r2SCAN with HSE06 band edges predicts that the La vacancy (V_La) in LaAgOTe (space group P4/nmm) has a transition level above valence band (0/-1) of 0.03 eV, a transition level below conduction band (0/-1) of 2.37 eV, a transition level above valence band (-1/-2) of 0.10 eV, a transition level below conduction band (-1/-2) of 2.30 eV, a transition level above valence band (-2/-3) of 0.23 eV and a transition level below conduction band (-2/-3) of 2.17 eV.

r2SCAN with HSE06 band edges gives interstitial Au (Au_i) in Au2O3 (space group Fdd2) a transition level above valence band (+2/+1) of 0.66 eV, a transition level below conduction band (+2/+1) of 1.85 eV, a transition level above valence band (+1/0) of 1.86 eV and a transition level below conduction band (+1/0) of 0.65 eV.

HSE06 predicts that a S-on-P antisite defect (S_P) in CdGaPS (space group R3m) has a transition level above valence band (+1/0) of 2.11 eV and a transition level below conduction band (+1/0) of 0.02 eV.

r2SCAN with HSE06 band edges predicts that a substitutional Al impurity at the Si site (Al_Si) in chalcopyrite MgSiAs2 (space group I-42d) (remark: further charges may be stable) has a transition level above valence band (0/-1) of 0.13 eV and a transition level below conduction band (0/-1) of 1.68 eV.

HSE06 predicts that a substitutional Pb impurity at the Bi site (Pb_Bi) in mullite-type Bi2Al4O9 has a transition level above valence band (+1/0) of 0.62 eV, a transition level below conduction band (+1/0) of 3.47 eV, a transition level above valence band (0/-1) of 1.08 eV and a transition level below conduction band (0/-1) of 3.02 eV.

HSE06 predicts that a Zn-on-Se antisite defect (Zn_Se) in ordered Mg0.5Zn0.5Se (space group Cm) (site 2a at 0.93 0 0.32) (remark: further charges may be stable) has a transition level above valence band (+2/+1) of 1.59 eV, a transition level below conduction band (+2/+1) of 1.41 eV, a transition level above valence band (+1/0) of 1.73 eV, a transition level below conduction band (+1/0) of 1.27 eV, a transition level above valence band (0/-1) of 2.78 eV and a transition level below conduction band (0/-1) of 0.22 eV.

DD-RSH-CAM gives a substitutional Al impurity at the Zr site (Al_Zr) in ordered Hf0.75Zr0.25O2 (space group I-42m) a transition level above valence band (+1/-1) of 2.24 eV and a transition level below conduction band (+1/-1) of 4.97 eV.

r2SCAN with HSE06 band edges gives Pd on Zn's site in wurtzite ZnO (space group P63mc) a transition level above valence band (+1/0) of 1.45 eV, a transition level below conduction band (+1/0) of 1.08 eV, a transition level above valence band (0/-1) of 2.46 eV and a transition level below conduction band (0/-1) of 0.07 eV.

r2SCAN with HSE06 band edges predicts that S on In's site in chalcopyrite CuInS2 (space group I-42d) has a transition level above valence band (+1/0) of 0.43 eV, a transition level below conduction band (+1/0) of 0.76 eV, a transition level above valence band (0/-1) of 0.83 eV and a transition level below conduction band (0/-1) of 0.36 eV.

HSE06 gives a substitutional F impurity at the S site (F_S) in ordered ZnSe0.25S0.75 (space group R3m) (site 3a at 0 0 0.56) a transition level above valence band (+1/-1) of 2.14 eV and a transition level below conduction band (+1/-1) of 0.58 eV.

HSE06 gives Mg on Na's site in Na8GeAs4 (space group Fd-3m) (site 16c at 0 0 0) a transition level above valence band (+1/0) of 0.68 eV and a transition level below conduction band (+1/0) of 0.02 eV.

r2SCAN with HSE06 band edges predicts that a substitutional F impurity at the Se site (F_Se) in ordered CuAlSe1.5S0.5 (space group C2) (site 2a at 0 0.73 0) has a transition level above valence band (+1/-1) of 1.86 eV and a transition level below conduction band (+1/-1) of 0.60 eV.

r2SCAN with HSE06 band edges gives H at an interstitial site (H_i) in CaZnF4 (space group I41/a) a transition level above valence band (+1/-1) of 5.40 eV and a transition level below conduction band (+1/-1) of 2.35 eV.

r2SCAN with HSE06 band edges gives a Sn-on-Li antisite defect (Sn_Li) in wurtz-stannite Li2CdSnS4 a transition level above valence band (+3/+2) of 0.98 eV, a transition level below conduction band (+3/+2) of 2.08 eV, a transition level above valence band (+2/+1) of 1.08 eV, a transition level below conduction band (+2/+1) of 1.99 eV, a transition level above valence band (+1/-1) of 2.62 eV and a transition level below conduction band (+1/-1) of 0.45 eV.

HSE06 gives a substitutional S impurity at the O site (S_O) in Nd(IO3)3 (space group P21/c) (site 4e at 0.33 0.59 0.88) (remark: 4f levels left out) a transition level above valence band (+4/+3) of 1.42 eV, a transition level below conduction band (+4/+3) of 3.48 eV, a transition level above valence band (+3/0) of 1.58 eV and a transition level below conduction band (+3/0) of 3.33 eV.

HSE06 predicts that the Ga–In complex (Ga_As–In_Ga) in GaAs has a transition level above valence band (+1/0) of 0.11 eV, a transition level below conduction band (+1/0) of 1.24 eV, a transition level above valence band (0/-1) of 0.50 eV, a transition level below conduction band (0/-1) of 0.85 eV, a transition level above valence band (-1/-2) of 0.92 eV and a transition level below conduction band (-1/-2) of 0.43 eV.

r2SCAN gives the N–Zn complex (N_O–Zn_Ga) in InGaZnO4 (space group P2/m) (an ordered alloy) (remark: the host may rearrange around N_O–Zn_Ga(+4); N_O–Zn_Ga(+4) may not be converged; N_O–Zn_Ga(+3) may not be converged) a transition level above valence band (+4/+3) of -0.31 eV.

HSE06 predicts that Er on Cd's site in zinc-blende CdS (space group F-43m) (remark: further charges may be stable; 4f levels left out) has a transition level above valence band (+1/0) of 2.08 eV and a transition level below conduction band (+1/0) of 0.03 eV.

HSE06 predicts that Ge vacancy in Mg2SnGeN4 (space group Pmn21) has a transition level above valence band (+1/0) of 1.71 eV and a transition level below conduction band (+1/0) of 1.02 eV.

HSE06 predicts that a substitutional Sb impurity at the Ge site (Sb_Ge) in MgGeO3 (space group Pbca) (site 8c at 0.04 0.73 0.65) has a transition level above valence band (+1/0) of 3.53 eV, a transition level below conduction band (+1/0) of 1.46 eV, a transition level above valence band (0/-1) of 3.86 eV and a transition level below conduction band (0/-1) of 1.14 eV.

r2SCAN gives the La–H complex (La_Al–H_i) in alpha-Al2O3 (space group R-3c) a transition level above valence band (+2/+1) of -0.11 eV and a transition level above valence band (+1/-1) of 4.80 eV.

HSE06 gives the vacancy–H complex (V_B–H_i) in c-BN a transition level above valence band (+1/0) of 0.35 eV, a transition level below conduction band (+1/0) of 5.44 eV, a transition level above valence band (0/-1) of 1.91 eV, a transition level below conduction band (0/-1) of 3.88 eV, a transition level above valence band (-1/-2) of 2.56 eV and a transition level below conduction band (-1/-2) of 3.24 eV.

r2SCAN predicts that Al on Y's site next to Si on Y's site in cubic Y2O3 (space group Ia-3) has a transition level above valence band (+2/+1) of 0.32 eV and a transition level above valence band (+1/-1) of 4.06 eV.

HSE06 predicts that interstitial Lu (Lu_i) in Lu2WO6 (space group P2/c) (remark: further charges may be stable) has a transition level above valence band (+3/+2) of 3.34 eV, a transition level below conduction band (+3/+2) of 1.38 eV, a transition level above valence band (+2/+1) of 4.31 eV and a transition level below conduction band (+2/+1) of 0.40 eV.

DD-RSH-CAM gives the O vacancy (V_O) in cubic ZrOS (remark: further charges may be stable) a transition level above valence band (+2/+1) of 1.96 eV, a transition level below conduction band (+2/+1) of 1.88 eV, a transition level above valence band (+1/0) of 2.47 eV and a transition level below conduction band (+1/0) of 1.37 eV.

HSE06 gives the O vacancy (V_O) in P2Te2O9 (space group Cc) (site 4a at 0.07 0.09 0.17) (remark: further charges may be stable) a transition level above valence band (+2/0) of 2.92 eV, a transition level below conduction band (+2/0) of 2.15 eV, a transition level above valence band (0/-2) of 4.04 eV and a transition level below conduction band (0/-2) of 1.03 eV.

DD-RSH-CAM predicts that Sn on P's site in BeSnP2 (space group I-42d) has a transition level above valence band (+1/0) of 0.41 eV, a transition level below conduction band (+1/0) of 1.28 eV, a transition level above valence band (0/-1) of 0.93 eV and a transition level below conduction band (0/-1) of 0.77 eV.

HSE06 gives a substitutional Zr impurity at the Y site (Zr_Y) in YOF (space group P21/c) a transition level above valence band (-2/-3) of 6.60 eV and a transition level below conduction band (-2/-3) of 0.06 eV.

r2SCAN with HSE06 band edges gives N on O's site in Bi6Ti3TeO18 (space group P1) (site 1a at 0.39 0.36 0.41) a transition level above valence band (+1/0) of 1.16 eV, a transition level below conduction band (+1/0) of 2.59 eV, a transition level above valence band (0/-1) of 1.47 eV and a transition level below conduction band (0/-1) of 2.28 eV.

r2SCAN with HSE06 band edges predicts that a Cu-on-Ge antisite defect (Cu_Ge) in CuGeAsS (space group R3m) (remark: further charges may be stable) has a transition level above valence band (0/-1) of 0.07 eV, a transition level below conduction band (0/-1) of 0.32 eV, a transition level above valence band (-1/-2) of 0.20 eV and a transition level below conduction band (-1/-2) of 0.19 eV.

DD-RSH-CAM predicts that Mg on Li's site in Rb2Li2SiO4 (space group P-1) (site 2i at 0.43 0.19 0.44) (remark: further charges may be stable) has a transition level above valence band (+1/0) of 6.98 eV, a transition level below conduction band (+1/0) of 1.25 eV, a transition level above valence band (0/-1) of 7.72 eV and a transition level below conduction band (0/-1) of 0.52 eV.

DD-RSH-CAM predicts that interstitial H in CdZnTe2 (space group Cm) has a transition level above valence band (+1/-1) of 1.18 eV and a transition level below conduction band (+1/-1) of 1.10 eV.